Computed values

PET-OMat-S (machine-learned potential) run on AgZn5 (Cmmm), +2.4% biaxial strain in the (001) plane, other dimensions held finished: energy relative to the unstrained cell = 7.885 meV/atom, mean in-plane stress, positive in tension = 3.148 GPa
SevenNet-l3i5 (machine-learned potential) run on Zn₄InPbSi₂As₈ (Amm2), +2% strain along [010], no Poisson relaxation finished: energy relative to the unstrained cell = 2.498 meV/atom, uniaxial stress, positive in tension = 1.614 GPa